Computed values

DFT (PBEsol) run on W4Mo3 (C2/m), (001) surface plane, t_film = 15.6 Å finished: work function = 4.15 eV
N12-SX run on CaYIr, (110) film, about 7 Å thick, with Mg for the outermost Ca (remark: doubtful: this k-mesh is coarse for a metal) finished: work function = 3.24 eV